Task: estimate the DFT (r2SCAN) result for a neutral Zn vacancy (site 4 of 4) in HgZn4S4Se (Cm) (30-atom cell).
Answer: average outward relaxation of the first-neighbor shell around the defect 0.049 Å and maximum host-atom displacement Δr_max 0.097 Å

Q: What does DFT (r2SCAN) give for a neutral Pd_Y center in Y2PdAg (P4/mmm) (32-atom cell)?
A: The average outward relaxation of the first-neighbor shell around the defect is -0.052 Å and the maximum host-atom displacement Δr_max is 0.752 Å.

Task: estimate the DFT (r2SCAN) result for a neutral v_Ag center in AgInBi (F-43m) (24-atom cell).
Answer: average outward relaxation of the first-neighbor shell around the defect -0.138 Å and maximum host-atom displacement Δr_max 0.278 Å

Q: What does DFT (r2SCAN) give for a neutral v_Ge center (site 2 of 2) in ordered Hf0.5Ti0.5GeO4 (P2) (24-atom cell)?
A: The average outward relaxation of the first-neighbor shell around the defect is 0.144 Å and the maximum host-atom displacement Δr_max is 0.309 Å.